- Zr$_3$Ir$_2$PdAl$_3$ (P$\bar{6}$2m, no. 189): PBEsol average volume per atom 17.1 A^3/atom
- PbBi$_3$Fe$_3$TiO$_{12}$ (P1, no. 1): SCAN+rVV10 (remark: not the ground state) largest local magnetic moment (spin contribution) 4.073 μ_B
- Rb$_4$ThSe$_4$ (P$\bar{1}$, no. 2): PBEsol average volume per atom 39.2 A^3/atom
- Mg$_3$PdZn (C2/m, no. 12): PET-OMat-S (machine-learned potential) formation enthalpy -0.34 eV per atom
- CeCr$_2$CSi$_2$ (P4/mmm, no. 123), neutral chromium vacancy, 24-atom supercell: LDA average DOS within approximately ±0.4 eV of the Fermi level 1.126 states/eV per atom
- CoPt$_3$, film with its surfaces parallel to the (111) planes, thickness t ≈ 11 Å: LDA net spin moment 0.67 μB/atom
- Sr$_2$Pd$_4$AuGa$_3$ (P$\bar{4}$m2, no. 115): r²SCAN lattice constant a 4.383 Å, lattice parameter c 10.54 Å
- orthorhombic cadmium diphosphide, substitutional copper on the phosphorus site (site 1 of 2), 1 of 16 replaced: evGW0@r²SCAN computed largest energy gap near the Fermi level 1.535 eV, computed energy gap between occupied and unoccupied states 1.535 eV [experiment: undoped CdP2 (phase not stated): band gap 2.02 eV]
- Ti3TaN (Pm-3m), C substituting for N, 1 in 8: PET-MAD-S 1.6 (machine-learned potential) substitution energy E$_{sub}$ 2.29 eV
- CdSnSe$_2$ (P$\bar{1}$, no. 2), neutral tin vacancy (site 2 of 2), 24-atom supercell: r²SCAN computed energy gap between occupied and unoccupied states 0.000 eV
- Ba$_2$In$_2$Bi$_2$P (C2/m, no. 12), substitutional silicon on the bismuth site, 1 of 8 replaced: r²SCAN lattice constant a 13.15 Å, unit-cell parameter b 4.349 Å, lattice parameter c 8.591 Å, average distance from the dopant site to its 5 nearest neighbors 3.050 Å, volume change per atom -1.802 %
- PtPd(11$\bar{2}$0) surface (P$\bar{6}$m2, no. 187), t$_{film}$ = 12.2 Å: r²SCAN+SOC (remark: doubtful) average DOS within approximately ±0.2 eV of the Fermi level 1.722 states/eV per atom
- In$_2$AlF$_6$(010) surface (C2/m, no. 12), t$_{film}$ = 14.5 Å: r²SCAN ⟨d$_{NN}$⟩ 1.872 Å, z$_{max}$ − z$_{min}$ of the slab's atomic positions 13.17 Å, shortest interatomic contact 1.788 Å
- CaAg$_2$Ga (R$\bar{3}$m, no. 166): r²SCAN formation enthalpy -0.25 eV per atom
- Pb$_6$STe$_5$(10$\bar{1}$0) surface (P$\bar{3}$m1, no. 164), t$_{film}$ = 7.8 Å: HISS+SOC ionization potential (IP) 5.13 eV
- Nb$_3$Co (Pm$\bar{3}$n, no. 223), neutral antisite niobium on the cobalt sublattice, 32-atom supercell: r²SCAN average DOS within approximately ±0.4 eV of the Fermi level 0.916 states/eV per atom
- ordered AlSb$_{0.75}$P$_{0.25}$ (P$\bar{4}$3m, no. 215): r²SCAN bulk modulus 62 GPa
- ilmenite-type CuVO$_3$ (R$\bar{3}$, no. 148): r²SCAN lattice constant a 4.928 Å, lattice parameter c 14.07 Å
- Sr$_3$PbO$_4$ (Pm$\bar{3}$m, no. 221): r²SCAN (remark: doubtful: the cell and its end members may not have kept one structure) excess enthalpy over a mechanical mixture of Fm$\bar{3}$m SrO and Fm$\bar{3}$m PbO -34.82 meV per atom
- In$_2$Al$_5$P$_2$As$_5$ (Cm, no. 8), neutral antisite phosphorus on the arsenic sublattice (site 3 of 5), supercell size: 42 atoms, reference: pure elements: r²SCAN formation energy E$_f$ -0.13 eV
- CdAl$_4$Sb$_3$AsSe (Pm, no. 6): PBEsol formation enthalpy -0.26 eV per atom
- ordered Hf$_{0.5}$Zr$_{0.5}$Au (P4mm, no. 99), neutral gold vacancy (next to 8 Au, 2 Hf and 4 Zr), 32-atom supercell: PBEsol average DOS within approximately ±0.4 eV of the Fermi level 0.541 states/eV per atom
- Cu$_2$SiSe$_3$(010) surface (Imm2, no. 44), t$_{film}$ = 11.5 Å: vdW-DF3-opt1 (remark: doubtful) work function φ 4.63 eV
- CdHg$_4$S$_2$Se$_3$ (I$\bar{4}$m2, no. 119): PBEsol C44 22.75 GPa, Hill-averaged Poisson ratio 0.375, speed of sound (longitudinal, polycrystalline) 3.193 km s⁻¹, transverse acoustic velocity v$_T$ in polycrystalline form 1.429 km s⁻¹, Debye characteristic temperature from elastic data 159.1 K